crystal	space group	functional	Bader volume averaged over Mn sites [Å³]	Bader volume averaged over Se sites [Å³]	Bader volume averaged over O sites [Å³]
MnO(SeO4)	C2/c	r2SCAN+U	6.7	7.9	13.7